Calculated properties

ωB97M-V//ωB97X-D3(BJ) gives electron-impact ion-pair formation from gas-phase ReF4 giving ReF3⁺ and F⁻ (remark: not checked against measurements) a thermochemical threshold Eth(0 K) of 10.25 eV.
DFT-LDA predicts that Mg-substituted ZnO in the rocksalt structure (Mg cation-site fraction 4.17%) (fully relaxed Zn46Mg2O48 supercell, one special quasi-random structure) (remark: the same calculation in r2SCAN+rVV10 missed its lab check) has a relative energy (wurtzite phase = 0) of 196.2 meV per formula unit.